Se vacancy with added 2 H near the interface of amorphous HfO2 on monolayer WSe2, z = 1.6 Å into the WSe2 monolayer, with z = 0 at interface 1 by TASK (remark: one site in one model; the same calculation in HSE06 missed its lab check) => CTL (+2/+1) referenced to the VBM of single-layer WSe2 0.35 eV, CTL (+1/0) referenced to the VBM of single-layer WSe2 0.37 eV, CTL (0/-1) referenced to the VBM of single-layer WSe2 1.12 eV